Si2N2O (Cmc21), Bi on Si's site, charge 0, spin 1/2, about C1 symmetry, nucleus: N with 2 Si at 1.69 to 1.70 Å and 1 Bi at 2.12 Å, 3.46 Å from the atom with the most spin; DFT-HSE06; p contribution to the site's PAW-sphere spin magnetisation 0.047 electrons
hexagonal BN, Mg–vacancy complex (MgB–VN), at the measured lattice, charge -1, spin 1/2, about Cs symmetry, nucleus: N with 3 B at 1.43 to 1.46 Å, 1.46 Å from the atom with the most spin, mean of 2 alike; DFT-HSE06; p contribution to the site's PAW-sphere spin magnetisation -0.002 electrons
ordered Hf0.5Zr0.5O2 (Pc), La–Ti complex (LaHf–TiHf), polar orthorhombic phase, Hf and Zr in alternate (001) planes, charge 0, spin 1/2, about C1 symmetry, nucleus: O with 2 Hf at 2.05 to 2.13 Å and 1 Zr at 2.18 Å, 2.68 Å from the atom with the most spin; DFT-HSE06 (remark: a lower, rearranged state exists); p contribution to the site's PAW-sphere spin magnetisation 0.033 electrons
β-Si3N4, interstitial Ir (Ir_i), charge -2, spin 1/2, about C3h symmetry, nucleus: N with 3 Si at 1.71 to 1.78 Å, 2.98 Å from the atom with the most spin, mean of 6 alike; DFT-HSE06 (remark: this charge is never the stable one); p contribution to the site's PAW-sphere spin magnetisation 0.020 electrons
monoclinic ZrO2 (P21/c), Ge on Zr's site next to La on Zr's site, charge 0, spin 1/2, about C1 symmetry, nucleus: O with 3 Zr at 2.05 to 2.17 Å, 2.7 Å from the atom with the most spin; DFT-HSE06 (remark: a lower, rearranged state exists); p contribution to the site's PAW-sphere spin magnetisation 0.015 electrons
hexagonal GaN, B–Be complex (BGa–BeGa), charge 0, spin 1/2, about Cs symmetry, nucleus: Be with 3 N at 1.70 to 1.71 Å, part of the defect, 2.83 Å from the atom with the most spin; DFT-HSE06; p contribution to the site's PAW-sphere spin magnetisation -0.001 electrons
orthorhombic HfO2 (Pca21), Sc–Ta complex (ScHf–TaHf), charge +1, spin 1/2, about C1 symmetry, nucleus: O with 3 Hf at 2.04 to 2.15 Å, 2.75 Å from the atom with the most spin; DFT-HSE06 (remark: the electron may be partly the host's own); p contribution to the site's PAW-sphere spin magnetisation 0.023 electrons
α-quartz SiO2 (P3221), Ag on Si's site, charge +1, spin 1, about C1 symmetry, nucleus: O with 1 Si at 1.63 Å and 1 Ag at 1.89 Å, 3.15 Å from the atom with the most spin; DFT-HSE06 (remark: a lower, rearranged state exists; may be spin-contaminated); p contribution to the site's PAW-sphere spin magnetisation 0.197 electrons
wurtzite ZnO, Te-on-O substitution (TeO), charge +1, spin 1/2, about C1 symmetry, nucleus: O with 4 Zn at 1.94 to 1.99 Å, 3.25 Å from the atom with the most spin; DFT-HSE06; p contribution to the site's PAW-sphere spin magnetisation 0.034 electrons
sapphire (Al2O3), Ga–vacancy complex (GaAl–VAl), charge -2, spin 1/2, about C1 symmetry, nucleus: O with 3 Al at 1.77 to 1.85 Å, 2.71 Å from the atom with the most spin; DFT-HSE06; p contribution to the site's PAW-sphere spin magnetisation 0.021 electrons
rutile GeO2 (P42/mnm), As–Si complex (AsGe–SiGe), charge 0, spin 1/2, about C2v symmetry, nucleus: O with 1 Si at 1.78 Å, 1 Ge at 1.93 Å and 1 As at 1.95 Å, 1.95 Å from the atom with the most spin, mean of 2 alike; DFT-HSE06 (remark: this charge is never the stable one); p contribution to the site's PAW-sphere spin magnetisation 0.083 electrons
hexagonal La2O3 (P-3m1), Hf–O complex (Hf_La–O_i), charge 0, spin 1/2, about Cs symmetry, nucleus: O with 1 O at 2.13 Å and 5 La at 2.42 to 2.97 Å, with the most spin; DFT-HSE06 (remark: this charge is never the stable one); p contribution to the site's PAW-sphere spin magnetisation 0.418 electrons